First-principles data

PBEsol+DMFT run on CaTi2N3 [Immm] finished: calculated band gap = 0.0 eV
HSE run on MoW2Mn6Si3 [C2/m] finished: bulk modulus = 295 GPa
r2SCAN+D4 run on K4InBr5 (001) [I4/m], 13.1 Å thick film finished: electron affinity = 1.2 eV
HSE run on Y6Rh5Pd [Cmmm], neutral vacancy on the Y sublattice (V_Y) (next to 2 Pd and 6 Rh), 36-atom host supercell, chemical potentials taken from the elemental phases (remark: doubtful: it includes the strain energy of another functional's geometry) finished: formation energy = 3.0 eV
optB86b-vdW run on Au4Al3 (110) [I4/mmm], 12.2 Å thick film finished: work function = 4.8 eV
HSE run on PdAuIn2 (110) [Fm-3m], 7.0 Å thick film (remark: doubtful: it includes the strain energy of another functional's geometry) finished: surface energy = 0.6 J/m2
HSE run on Cu2HgSiS4 [Pmn21], Nb atom occupying a Si lattice site (Nb_Si), on 1 of 4 sublattice sites finished: substitution energy = 0.2 eV
HISS+SOC run on BaPbHgO2Br2 (010) [Cm], 8.2 Å thick film (remark: doubtful: it includes the strain energy of another functional's geometry) finished: surface energy = 0.3 J/m2